formula, case, theory, remark, bare-substrate work function [eV]
Ir(111) (clean surface), "ordered monolayer of the sulfonic acid C4H10O3S (R-SO3H → RSO3* + ½ H2, R = butyl), 3.93 molecules/nm², 1 per cell", optB88-vdW on rev-vdW-DF2 geometries, not checked against measurements; noisy by about 0.05 eV, 5.77
Re(0001) (clean surface), "ordered monolayer of the amine C6H7N (R-NH2 → RNH2*, R = phenyl), 5.08 molecules/nm², 2 per cell", optB88-vdW on rev-vdW-DF2 geometries, not checked against measurements; noisy by about 0.05 eV, 5.25